Computed values

| crystal | symmetry | system | method | remark | binding energy of interstitial O to the vacancy (positive if they attract, without zero-point energy) [eV] | binding energy of interstitial O to the vacancy (positive if they attract, with zero-point energy from r2SCAN) [eV] |
|---|---|---|---|---|---|---|
| TaB$_2$ | No. 191 | O bound to the B vacancy, O adjacent to 1 B | r2SCAN+rVV10 on rescaled r2SCAN geometries | not checked against measurements; the real crystal is probably full of vacancies, unlike this ideal one | 0.57 | 0.59 |